## In8Te3Se3S2, two-dimensional structure
GGA-PBEsol results
alloy formation energy referenced to the corresponding In4Se3S and In4Te3S sheets: 0.328 meV/atom

## In8Te5SeS2, two-dimensional structure
r²SCAN results
alloy formation energy referenced to the corresponding In4Se3S and In4Te3S sheets: -0.138 meV/atom

## In4TeSe2S, two-dimensional structure
GGA-PBEsol results
alloy formation energy referenced to the corresponding In4Se3S and In4Te3S sheets: 1.299 meV/atom